Computed values

r²SCAN gives GaIn3As4 (space group Pm-3m) (remark: doubtful: the cell and its end members may not have kept one structure) a mixing energy relative to InAs and GaAs in the Fm-3m structure of 29.20 meV/atom.